Computed values

Crystal	System	Theory	Remark	Result
clean strained-Si (001) surface (2×1, −1.5% in-plane strain)	neutral S atom on Si's site, surface cell area 2.29 nm²	r²SCAN+rVV10	this method missed its lab check; its electronic state is in doubt; may include the trapping of the dopant's carrier	E_seg, 9th → 3rd layer, under a dimer row (negative if favorable) -1.30 eV; E(layer 4, between dimer rows) − E(layer 9) -0.22 eV; energy change on moving the atom from the ninth to the sixth layer -0.16 eV
clean Si(001)-2×1, strained by +3.0% in its plane	neutral Al atom on Si's site, 2.51 nm² cell	RPBE//r²SCAN+rVV10	r2SCAN+rVV10 missed its lab check; a bare dimer is flat rather than buckled in some state; a structure isn't fully relaxed; includes a rearrangement of the surface; on this stretched face a flat dimer may be lower; the reference has a trapped carrier, so it depends on that one's depth	E_seg, 9th → 3rd layer, under a dimer row (negative if favorable) -0.82 eV; energy of the atom in the fourth layer under a dimer row relative to the ninth layer -1.20 eV